Compound & Space group & Functional & Theoretical bandgap energy [eV] \\
\hline
monoclinic lead ruthenium chloride (Pb2RuCl8) & C2/m, no. 12 & HSE06 & 1.81 \\
rhombohedral RbZn4Sb3O12 & R3, no. 146 & r²SCAN & 2.46 \\
tetragonal lanthanum lead selenide (La2PbSe) & I41/amd, no. 141 & HSE06 & 0.00 \\
monoclinic barium vanadium fluoride (BaVF5) & C2/c, no. 15 & HSE06 & 3.68 \\